At the r2SCAN meta-GGA level, the Mössbauer signal from 155Gd nuclei in Ca2GdMoO6 (space group P21/c) shows a Gd isomer shift relative to the SmPd3 source of 0.44 mm/s, a Mössbauer quadrupole coupling of gadolinium of 4.15 mm/s, a main component Vzz of the EFG tensor at Gd of 9.43 ×10²¹ V/m² and a quadrupole asymmetry parameter for gadolinium of 0.98.